HSE06@PBE gives a (10-10)-oriented surface of ordered Cs0.5Rb0.5Cl (P-3m1) (d_slab = 16.0 Å) an EA of 1.47 eV.

r²SCAN gives a (11-20)-oriented slab of Cd2Sb2Sr (approximately 9 Å thick, with As on the outermost Sb sites) an IP of 3.88 eV.

PBE predicts that the (001) surface of GeSiO4 (P21/c) (4.7 Å film) has an EA of 4.03 eV.

PBE predicts that Au substituting for Ni in MnP-type NiSi (Pnma) (6.25% Au) has a D(E) averaged from about 0.4 eV below to about 0.4 eV above E_F of 0.306 states/eV per atom.

PBEsol gives the (100) surface of AlB2N2P (Imm2) (7.7 Å film) a surface energy γ of 1.59 J m-2.

B3LYP predicts that neutral Va_Sn (site 2 of 2) in O8Sn3Ti (Cmmm) (24-site supercell) (remark: doubtful) has a net magnetic moment of the simulation cell (spin only) of 4 Bohr magnetons and a maximum site-projected spin moment of 0.607 Bohr magnetons.

r²SCAN predicts that K2PtCl6-type Cl6Rb2Te has an a-axis length of 10.28 angstrom, a crystallographic density D_x of 3.124 g/cm^3, an avg. NN distance r_NN of 2.788 angstrom and a separation of the closest pair of atoms of 2.546 angstrom. In experiments on it, a = 10.25 Å (K2PtCl6 type (J1_1)) and the density is 3.146 g/cm³.

LDA gives VSiC2 (P3m1) a D(E) averaged from about 0.2 eV below to about 0.2 eV above E_F of 0.459 states/eV per atom.

BLYP gives β-tin-type InSb (I-4m2) (under -1% of biaxial strain in the (001) plane) a D(E) averaged from about 0.4 eV below to about 0.4 eV above E_F of 0.396 states/eV per atom.

PET-MAD-S 1.6 (machine-learned potential) gives the (110) surface of W6Mo (C2/m) (4.3 Å film) a surface energy γ of 3.60 J m-2.

PBE+D3(BJ) gives neutral Sb_As (site 5 of 7) in As7Sb (Pm) (64-site supercell) (remark: doubtful) a D(E) averaged from about 0.4 eV below to about 0.4 eV above E_F of 0.141 states/eV per atom.

PBEsol gives Al_Sn in CSi6Sn (P1) (substituted fraction x = 1/4) an a-axis length of 3.550 angstrom, a unit-cell parameter b of 6.388 angstrom, a cell length c of 6.688 angstrom, an average distance from the dopant site to its 4 nearest neighbors of 2.511 angstrom and a change in average atomic volume of -1.922 %.

PBE predicts that IrSi2Ti (P2_1/m) has a D(E) averaged from about 0.2 eV below to about 0.2 eV above E_F of 0.527 states/eV per atom.

PBE predicts that a (0001)-oriented surface of hcp Lu (d_slab = 21.9 Å) has a surface energy γ of 1.16 J m-2.

PBEsol+D3(BJ) gives La8O4S5Se3 (P1) (remark: doubtful) an orientationally averaged effective hole mass (harmonic average) of 0.794 m_0.

r²SCAN predicts that neutral Va_Sc in ordered Sc0.5Al0.5N (R3m) (28-atom cell, chemical potentials of the pure elements) has an E_f of 9.31 eV.

PBEsol gives a (100)-oriented surface of O2Zr (Pca2_1) (d_slab = 5.3 Å) a surface energy γ of 1.28 J m-2. Experimentally, O2Zr (monoclinic, P21/c) has a mean surface energy of 1.9 J/m² (surface enthalpy, derived from calorimetric data).

PBEsol predicts that a (100) film of KMgBi (about 7 Å thick (on the ordered crystal's own axes)) has an IP of 3.65 eV.

PBEsol gives a (010)-oriented surface of CoIn2Na3O6 (C2/m) (d_slab = 9.4 Å) an EA of 3.21 eV.

PBEsol gives ThSiO4 (I41/amd) a second-order elastic constant C44 of 60.67 GPa, a ν_H of 0.347, a speed of sound (longitudinal, polycrystalline) of 6.167 km/s, a transverse acoustic velocity v_T in polycrystalline form of 2.983 km/s and an elastic Debye temperature θ_D of 420.7 K.

LDA predicts that Zn2PI (R3m) (remark: doubtful: it includes the strain energy of another functional's geometry) has a formation energy from the elements of -0.37 eV atom⁻¹.

PBE predicts that a (100)-oriented surface of AlCo (Pmmn) (d_slab = 5.4 Å) has a calculated energy band gap of 0.00 eV. In experiments on bulk AlCo (Pm-3m), the band gap is 0 eV (metallic, no gap).

r²SCAN predicts that CoNiO6Ti2 (R3) has a net magnetic moment μ of 0.31 Bohr magnetons per atom.

PBE+D3(BJ) gives MoS3TeV (Pm) a maximum site-projected spin moment of 0.279 Bohr magnetons.